DFT results

aqueous [Ag(OH)2]⁻, linear, singlet | B3LYP-D4/C-PCM with 12 explicit outer waters | ⟨r(Ag–O_OH)⟩: 2.104 angstrom | mean number of H-bonds donated by the solute to the outer waters: 1.5 | average number of HBs accepted from the outer solvating waters: 5